Calculated properties

When a V(Ba)⁰ center in rhombohedral AuBa2O2Cl in R-3m, no. 166 (42-atom cell, from the pure elements) is calculated with r²SCAN+D3(BJ), the formation enthalpy is 7.92 eV.
When a Li(i)⁰ center in orthorhombic Lu2Ba2O5 in Ima2, no. 46 (36-atom cell, from the pure elements) is calculated with DFT (PBEsol) (remark: doubtful), the formation enthalpy is 1.03 eV.